Computed values

clean 2×1-reconstructed Si(001) surface, band of the rock of CH3 bonded to Si (mixed with the wag of SiH2 bonded to C and Ge; 2 modes per cell) at the reacting site after the step SiH3CH3(g) → SiH2CH3* + H* (at neighbouring atoms of two dimers in one row (bare Ge and bare Ge)), cell area 2.4 nm² | rev-vdW-DF2 (remark: the product may have lower forms) | harmonic vibrational frequency (intensity-weighted average) 830 cm⁻¹